With rev-vdW-DF2//r²SCAN+rVV10, we obtain for the etch step *Al + *OH + HCl(g) → *Al-Cl + H2O(g) (HCl turning OH into H2O; once the site has reacted with 1 HCl) on bare α-Al2O3(1-102) slab (1.22 nm² surface cell) (remark: not checked against measurements; a higher saddle may lie on the way; the saddle covers only a later part of the step) a barrier height ΔE‡ above the adsorbed pre-reaction complex of 0.69 eV and an ETS (relative to separated reactants) of 0.15 eV. Calculations on the ligand transfer F* + BCl3 → Cl* + BFCl2, which hands Cl to a top Sc atom (originally bonded to 5 F; already with 1 Cl in place of as many F) on five-coordinate site of ScF3(100) (1.62 nm² surface cell) with HSE06-D3(BJ)//r²SCAN+rVV10 (remark: r2SCAN+rVV10 missed its lab check on barriers; a higher saddle may lie on the way; a lower path may exist; other bonds change too; the barrier may be largely the molecule's release from another site; the saddle covers only part of the step; the saddle may be that of another motion) yield a barrier height measured from the adsorbed state of 0.93 eV, an ETS relative to the separated reactants of -0.40 eV and a reverse activation energy from an intermediate of 0.76 eV. With RPBE//r²SCAN+rVV10, we obtain for the etch step (*As)(*Cl)GaCl2 → the surface without it + GaCl3(g) (GaCl3 leaving; once the site has reacted with 3 Cl2) on pristine In0.5Ga0.5As(110) surface (1.46 nm² surface cell) (remark: not checked against measurements; no saddle was found; the alloy is an ordered stand-in) an Ea of -0.02 eV. With r²SCAN+rVV10, we obtain for the reaction Si-O + NH3 → Si-NH2 + H-O of one molecule with one Si-O bond in Y2Si2O7 (amorphous) (typical-bond average, N = 3) (remark: barely checked against measurements; a learned potential made the glass; probably about 0.2 eV too low, to judge by coupled cluster on molecules; the search is unsure in glasses with a metal; at some sites a higher saddle may lie on the way; at some sites it includes the molecule's move from another atom, where it may react more easily; at some sites the H passes by way of another atom) a reaction barrier measured from the molecule's most stable state beside the bond of 1.06 eV. Calculations on the reaction Si-N + HBr → Si-Br + H-N of one molecule with one Si-N bond in silicon-rich hydrogenated amorphous silicon nitride (SiN:H) with 13% H (modelled as Si52N56H16) (at the bond with the lowest transition state found) with PBE0-D3(BJ) on r²SCAN+rVV10 geometries (remark: barely checked against measurements; the glass is a bond-switching model; probably about 0.2 eV too low, to judge by coupled cluster on molecules; the molecule may have easier ways to react; the attacked bond doesn't fully break) yield a reaction barrier measured from the molecule's most stable state beside the bond of 0.09 eV. With ωB97M-V//r²SCAN+rVV10, we obtain for the ligand transfer F* + Al(CH3)3 → CH3* + AlF(CH3)2, which hands CH3 to a top Hf atom (originally bonded to 6 F; already with 1 CH3 in place of as many F) on HfF4(100) (1.52 nm² cell) (remark: r2SCAN+rVV10 missed its lab check on barriers; a higher saddle may lie on the way; a lower path may exist; the saddle may be that of another motion) a barrier height measured from the adsorbed state of 0.48 eV, an ETS relative to the separated reactants of -0.68 eV and an activation energy of the reverse reaction, measured from the adsorbed products of 0.80 eV. Calculations on the reaction O-AlMe2* + MeOH → O-AlMe(OMe)* + CH4 (co-reactant's ligand exchange; following O-H* + AlMe3 → O-AlMe2* + CH4; the grafted Al is bonded to one O and one OH of the surface) on α-cristobalite SiO2(101) surface with 4.9 single silanol groups/nm² (1.63 nm² supercell) with r²SCAN+rVV10 (remark: this method missed its lab check on barriers) yield an intrinsic activation energy (adsorbed state to transition state) of 0.83 eV, an energy of the transition state with respect to the infinitely separated reactants of -0.21 eV and a reverse barrier height measured from the adsorbed product state of 1.13 eV. With RPBE//r²SCAN+rVV10, we obtain for the etch step (*NH)(*O)SiF2 + HF(g) + NH3(g) → (*NH)SiF3 + *OH + NH3(g) (HF breaking the Si-O back bond, with NH3 as the proton's relay; once the site has reacted with 1 HF) on amorphous Si2N2O terminated with 1.7 NH2, 3.4 OH and 3.4 NH groups per nm² (reactive Si, pre-reaction bond lengths F 1.58, F 1.60, O 1.62, N 1.68 Å, 1.62 Å bond broken, 1.18 nm² supercell) (remark: r2SCAN+rVV10 missed its lab check on barriers; a higher saddle may lie on the way; a proton is already shared or passed in the adsorbed state; its edge-sharing tetrahedra may be unusually reactive; one patch of a glass that a learned potential made; one site of one small amorphous model; the surface is metastable, as it has a lower form) a barrier height ΔE‡ above the adsorbed pre-reaction complex of 2.10 eV. With HSE06-D3(BJ)//r²SCAN+rVV10, we obtain for the reaction O-H* + O-TiI3* → (O)2TiI2* + HI (later ligand exchange; following O-H* + TiI4 → O-TiI3* + HI; the grafted Ti is bonded to one O and one OH of the surface) on hydroxylated anatase-phase TiO2 (001), terminal OH site density 4.7 per nm² (1.28 nm² surface cell) (remark: r2SCAN+rVV10 missed its lab check on barriers) an Ea of 0.40 eV, a reverse reaction barrier relative to the adsorbed product state of 0.34 eV and an overall activation energy, largest rise from any state to a later one, with desorption included of 0.49 eV. With rev-vdW-DF2//r²SCAN+rVV10, we obtain for the reaction H* + H* → H2(g) (recombinative desorption) at two top atoms that face each other across a trough (Al-H and Sb-H) on otherwise clean AlSb(110) surface (1.61 nm² surface cell) (remark: r2SCAN+rVV10 missed its lab check on barriers) an Ea of 0.54 eV and a reverse reaction barrier relative to the adsorbed product state of 0.95 eV. With RPBE//r²SCAN+rVV10, we obtain for the reaction O-H* + In(NMe2)3 → O-In(NMe2)2* + HNMe2 (first ligand exchange) on β-Ga2O3(010), hydroxylated, terminal OH 5.8 nm⁻², bridging OH 5.8 nm⁻² (1.37 nm² surface cell) (remark: r2SCAN+rVV10 missed its lab check on barriers; a barrierless path may exist; a more strongly bound state lies off this path) a ΔE‡ (from the adsorbed state) of -0.27 eV. With rev-vdW-DF2 on r²SCAN+rVV10 geometries, we obtain for the reaction Ta-N + NH3 → Ta-NH2 + H-N of one molecule with one Ta-N bond in Ta3N5 (amorphous) (one representative scissile bond (2.04 Å), attacked Ta centre bound to 6 N, leaving-group N bound to 4 Ta at 99°, 112° and 127° to the scissile bond) (remark: barely checked against measurements; a learned potential made the glass; other bonds change too; probably about 0.2 eV too low, to judge by coupled cluster on molecules; the search is unsure in glasses with a metal; includes the molecule's move from another atom, where it may react more easily; the attacked bond doesn't fully break) a reaction barrier measured from the molecule's most stable state beside the bond of 3.30 eV. Calculations on the etch step (*N)2(*NH)SiF + HF(g) → (*N)2SiF2···*NH2 (HF adding across the Si-N back bond (to *NH); biaxially strained by -2%) on β-Si3N4(0001) slab capped with 6.0 NH2/nm² and 6.0 NH/nm² (1.44 nm² surface cell) with rev-vdW-DF2//r²SCAN+rVV10 (remark: r2SCAN+rVV10 missed its lab check on barriers; a lower path may exist) yield a barrier height ΔE‡ above the adsorbed pre-reaction complex of 1.47 eV. Calculations on the reaction Si-H* + Zr(NEtMe)4 → Si-NEtMe* + ZrH(NEtMe)3 (ligand's swap with surface hydrogen) on hydrogen-passivated Si(100)-2×1 surface with one H bonded to each dimer Si atom (1.18 nm² supercell) with r²SCAN+rVV10 (remark: not checked against measurements; crowded by its periodic images; the saddle covers only part of the step) yield an intrinsic activation energy (adsorbed state to transition state) of 0.91 eV, an energy of the transition state with respect to the infinitely separated reactants of 0.04 eV and a reverse barrier height measured from the adsorbed product state of 0.56 eV. Calculations on the reaction N2H4(g) → NH2* + NH2* (dissociative adsorption; NH2 goes to the N atom and NH2 to the In atom) at two bonded surface atoms (bare In and bare N) on adsorbate-free InN(10-10) (1.61 nm² surface cell) with RPBE//r²SCAN+rVV10 (remark: r2SCAN+rVV10 missed its lab check on barriers; a higher saddle may lie on the way) yield a ΔE‡ (from the adsorbed state) of 2.86 eV, a TS energy vs. separated reactants of 1.83 eV and a reverse barrier of 3.21 eV. Calculations on the reaction Ge-H* + Ti(NMe2)4 → Ge-Ti(NMe2)3* + HNMe2 (ligand exchange on a hydrogen-ended surface) on H-passivated Ge(100)-(2×1), each dimer atom bonded to one H (1.28 nm² surface cell) with rev-vdW-DF2//r²SCAN+rVV10 (remark: not checked against measurements; a lower path may exist) yield a ΔE‡ (from the adsorbed state) of 0.25 eV, a TS energy vs. separated reactants of -0.32 eV, a reverse reaction barrier relative to the adsorbed product state of 0.32 eV and an overall activation energy, largest rise from any state to a later one, with desorption included of 0.25 eV. Calculations on the reaction W-O + NH3 → W-NH2 + H-O of one molecule with one W-O bond in WO3 (amorphous) (for cleavage of one 1.94 Å bond selected for a low transition-state energy, where the attacked W has 5 O neighbors and the departing O has 2 W neighbors, with an W–O–W angle of 105°) with rev-vdW-DF2 on r²SCAN+rVV10 geometries (remark: barely checked against measurements; a learned potential made the glass; other bonds change too; its cells are open ones, with large voids; probably about 0.2 eV too low, to judge by coupled cluster on molecules; the search is unsure in glasses with a metal) yield a reaction barrier measured from the molecule's most stable state beside the bond of 1.08 eV. With RPBE//r²SCAN+rVV10, we obtain for the reaction GeH4(g) → GeH3* + H* (dissociative adsorption) at two neighbouring top atoms (bare C and bare C) on otherwise H-covered 4H-SiC(000-1) (0.98 nm² surface cell) (remark: r2SCAN+rVV10 missed its lab check on barriers; a lower path may exist; a spin crossing wasn't calculated; its electronic state is in doubt; the saddle covers only part of the step) a ΔE‡ (from the adsorbed state) of 0.05 eV, a TS energy vs. separated reactants of 0.19 eV, a reverse barrier of 3.62 eV and a maximum uphill energy along the reaction pathway, from any state to any later one of 0.19 eV. Calculations on the reaction B(C2H5)3(g) + NH2* → NH(B(C2H5)2)* + C2H6(g) (exchange with a surface group; the two bonds swap partners) at a surface Al atom on otherwise clean AlN(10-10) (a neighbouring N bears H, 1.23 nm² cell) with RPBE//r²SCAN+rVV10 (remark: not checked against measurements) yield an intrinsic activation energy (adsorbed state to transition state) of 1.73 eV, an energy of the transition state with respect to the infinitely separated reactants of 1.29 eV and a reverse barrier height measured from the adsorbed product state of 2.18 eV. With rev-vdW-DF2//r²SCAN+rVV10, we obtain for the reaction Sb(CH3)3(g) → Sb(CH3)2* + CH3* (dissociative adsorption; Sb(CH3)2 goes to the Sb atom and CH3 to the In atom) at two bonded surface atoms (bare In and bare Sb) on adsorbate-free InSb(110) (1.80 nm² surface cell) (remark: r2SCAN+rVV10 missed its lab check on barriers) a ΔE‡ (from the adsorbed state) of 1.60 eV, a TS energy vs. separated reactants of 0.82 eV and a reverse barrier of 1.51 eV. Calculations on the ligand transfer F* + Al(C2H5)3 → C2H5* + AlF(C2H5)2, which hands C2H5 to a top In atom (originally bonded to 3 O and 3 F) on fluorinated bixbyite In2O3(111) with 3.4 F/nm² (1.78 nm² surface cell) with r²SCAN+rVV10 (remark: this method missed its lab check on barriers; a higher saddle may lie on the way; a lower path may exist; the barrier may be largely the molecule's release from another site; the reagent may bind far more strongly at the surface's O) yield a barrier height measured from the adsorbed state of 1.29 eV and an overall energy barrier, desorption included (largest energy rise from any state to any later state) of 2.59 eV. With ωB97M-V//r²SCAN+rVV10, we obtain for the ligand transfer Cl* + SiI(CH3)3 → I* + SiCl(CH3)3, which hands I to a top Cu atom (originally bonded to 3 Cl) on CuCl(110) (1.60 nm² cell) (remark: r2SCAN+rVV10 missed its lab check on barriers; the whole slab distorted, so it may not be the real surface) a barrier height measured from the adsorbed state of 1.19 eV, an ETS relative to the separated reactants of 0.44 eV, an activation energy of the reverse reaction, measured from the adsorbed products of 0.95 eV and an overall energy barrier, desorption included (largest energy rise from any state to any later state) of 1.19 eV. Calculations on the reaction C2H5* + H* → C2H6(g) (recombinative desorption) at two bonded surface atoms (In-C2H5 and P-H) on otherwise clean InP(110) surface (1.47 nm² surface cell) with HSE06-D3(BJ)//r²SCAN+rVV10 (remark: r2SCAN+rVV10 missed its lab check on barriers; a higher saddle may lie on the way) yield an Ea of 1.78 eV and a reverse reaction barrier relative to the adsorbed product state of 2.18 eV. Calculations on the reaction Ge-Ge + CH3OH → Ge-OCH3 + H-Ge of one molecule with one Ge-Ge bond in amorphous GeSe (at the bond with the lowest transition state found) with r²SCAN on r²SCAN+rVV10 geometries (remark: barely checked against measurements; a learned potential made the glass; probably about 0.2 eV too low, to judge by coupled cluster on molecules; a higher saddle may lie on the way) yield a reaction barrier measured from the molecule's most stable state beside the bond of 0.63 eV. With rev-vdW-DF2//r²SCAN+rVV10, we obtain for the ligand transfer F* + AlCl(CH3)2 → Cl* + AlF(CH3)2, which hands Cl to a top Sn atom (originally bonded to 6 F) on (001) SnF4 surface (1.65 nm² surface cell) (remark: r2SCAN+rVV10 missed its lab check on barriers; a higher saddle may lie on the way) a barrier height measured from the adsorbed state of 0.34 eV, an ETS relative to the separated reactants of -1.26 eV, an activation energy of the reverse reaction, measured from the adsorbed products of 0.31 eV and an overall energy barrier, desorption included (largest energy rise from any state to any later state) of 1.02 eV. With HSE06-D3(BJ)//r²SCAN+rVV10 with a ωB97M-V cluster correction, we obtain for the reaction F* + H* → HF(g) (recombinative desorption) at facing atoms of two dimer rows (Si-F and Ge-H) on (001)-oriented Si with an otherwise H-saturated 2×1 surface reconstruction (2.36 nm² supercell) (remark: r2SCAN+rVV10 missed its lab check on barriers; a state with two lone dangling bonds may have a lower, spin-polarized form) an Ea of 3.16 eV and a reverse barrier height measured from the adsorbed product state of 0.12 eV. With ωB97M-V//r²SCAN+rVV10, we obtain for the ligand transfer O* + BBr3 → O-BBr2* + Br*, which hands Br to a top Mg atom (originally bonded to 5 O) on pristine MgO(100) surface (1.41 nm² surface cell) (remark: not checked against measurements; the ligand ends on another atom; the saddle may be that of another motion) a barrier height measured from the adsorbed state of 0.74 eV, an ETS relative to the separated reactants of -1.71 eV and a reverse barrier of 0.07 eV. Calculations on the etch step O2(g) → 2 O (each on 3 Ta) (O2 breaking its O-O bond) on bare θ-TaN(0001), ending in Ta (0.89 nm² cell) with r²SCAN+rVV10 (remark: not checked against measurements; no saddle was found; the surface is metastable, as it has a lower form) yield an activation barrier relative to the initial state of 0.00 eV. Calculations on the etch step ClF3(g) → ClF2 (on 1 As and 1 In) + F (on 1 In) (ClF3 breaking its Cl-F bond) on bare InAs(110) (1.57 nm² cell) with r²SCAN+rVV10 (remark: not checked against measurements; no saddle was found) yield an energy barrier measured from the path's initial state of 0.00 eV. Calculations on the reaction Si-N + HBr → Si-Br + H-N of one molecule with one Si-N bond in Hf2Si2O5N2 (amorphous) (one 1.78 Å Si-N bond singled out for a low TS, attacked Si center bearing 2 O and 2 N, outgoing N attached to 1 Si and 3 Hf with its other bonds 98°, 112° and 136° from the one that breaks) with PBE0-D3(BJ) on r²SCAN+rVV10 geometries (remark: barely checked against measurements; a learned potential made the glass; other bonds change too; probably about 0.2 eV too low, to judge by coupled cluster on molecules; the search is unsure in glasses with a metal; the highest of 2 saddles; includes the molecule's move from another atom, where it may react more easily; a higher saddle may lie on the way) yield a reaction barrier measured from the molecule's most stable state beside the bond of 1.51 eV. With rev-vdW-DF2 on r²SCAN+rVV10 geometries, we obtain for the reaction Al-O + NH3 → Al-NH2 + H-O of one molecule with one Al-O bond in Al2SiO5 (amorphous) (for cleavage of one 1.7 Å bond selected for a low transition-state energy, where the attacked Al has 4 O neighbors and the departing O has 2 Al neighbors, with an Al–O–Al angle of 126°) (remark: barely checked against measurements; a learned potential made the glass; other bonds change too; probably about 0.2 eV too low, to judge by coupled cluster on molecules; the search is unsure in glasses with a metal; includes the molecule's move from another atom, where it may react more easily; the attacked bond doesn't fully break) a reaction barrier measured from the molecule's most stable state beside the bond of 0.77 eV. Calculations on the reaction Al-N + H2 → Al-H + H-N of one molecule with one Al-N bond in amorphous Al3O3N (at one 1.85 Å bond picked as typical, with the attacked Al bonded to 2 O and 2 N, and the leaving N to 4 Al at angles of 85°, 107° and 125° to the bond) with PBE0-D3(BJ) on r²SCAN+rVV10 geometries (remark: barely checked against measurements; a learned potential made the glass; other bonds change too; probably about 0.2 eV too low, to judge by coupled cluster on molecules; the search is unsure in glasses with a metal; includes the molecule's move from another atom, where it may react more easily; the attacked bond doesn't fully break) yield a reaction barrier measured from the molecule's most stable state beside the bond of 1.16 eV.